First-principles data

With VASP (PBEsol, Makov-Payne), we obtain for threefold vacancy beside Sc in HfO2 at Δμ(O) = −1 eV (remark: Fermi level 2 eV below the conduction edge) a ΔE$_f$ of 2.57 eV.